Ni$_{2}$Mn$_{3}$O$_{8}$ (C2/m, #12)
functional: HSE
formation energy: -1.61 eV per atom

HoY$_{3}$N$_{4}$ (Pm$\bar{3}$m, #221)
functional: r²SCAN
formation energy: -1.98 eV per atom

Cu$_{2}$SnSe$_{2}$S (Cmc2$_{1}$, #36)
functional: HSE
formation energy: -0.39 eV per atom

half-Heusler ScNiSb (F-43m)
functional: r²SCAN
formation energy: -0.98 eV per atom

Sc$_{2}$Rh$_{6}$B (Fm$\bar{3}$m, #225)
functional: r²SCAN
formation energy: -0.81 eV per atom

CuInVO$_{5}$ (P2$_{1}$/c, #14)
functional: r2SCAN+U
formation energy: -1.86 eV per atom

Rb$_{2}$KCrCl$_{6}$ (Fm$\bar{3}$m, #225)
functional: HSE
formation energy: -1.85 eV per atom

CaHgSn (P6$_{3}$mc, #186)
functional: r2SCAN+rVV10
formation energy: -0.63 eV per atom

Bi$_{2}$Ge$_{2}$S$_{5}$ (P$\bar{3}$m1, #164)
functional: optB86b-vdW
formation energy: -0.35 eV per atom

Sc$_{2}$NiAs (Amm2, #38)
functional: r2SCAN+rVV10
formation energy: -1.00 eV per atom

Y$_{3}$ThBi$_{4}$ (Cmmm, #65)
functional: r2SCAN+rVV10
formation energy: -1.05 eV per atom

CaTi$_{2}$O$_{4}$ (Cmcm, #63)
functional: r2SCAN+rVV10
formation energy: -3.30 eV per atom